DFT results

Within PBEsol+SOC, PuGe3 (space group Pm-3m) (remark: not the ground state; doubtful) is found to have an electronic density of states near the Fermi level (within about 0.2 eV) of 1.331 states/eV per atom.

La3Cu2Ga4 (space group C2/m, #12) was studied in PBEsol, where its electronic density of states near the Fermi level (within about 0.2 eV) equals 0.614 states/eV per atom, its Hill shear modulus equals 40.56 GPa, its E_Hill equals 101.7 GPa, its Poisson's ratio (Voigt–Reuss–Hill average) equals 0.254, its isotropic aggregate VP equals 4.165 km/s and its polycrystalline transverse sound velocity equals 2.392 km/s.